Simulation summary

Crystal  Symmetry  System  Functional  Result
SSe3Zr2  No. 8  sheet, number of layers: 3  MACE-MPA-0+D3(BJ) (machine-learned potential)  cleavage energy 0.45 J/m²
rock-salt HfN  -  (001) face, 18.0 Å thick film  DFT (LDA)  density of states within about 0.2 eV of the Fermi level 0.294 states/eV per atom